Calculated properties

Q: What does DFT-r2SCAN give for wurtzite-type Al0.67Sc0.33N with gadolinium substituted on 2.08% of the cation sites (σ = 0, single SQS configuration, Al31Sc16GdN48) (remark: the same calculation in r2SCAN+rVV10 missed its lab check)?
A: The optical permittivity perpendicular to c is 5.04 and the optical permittivity along c is 5.25.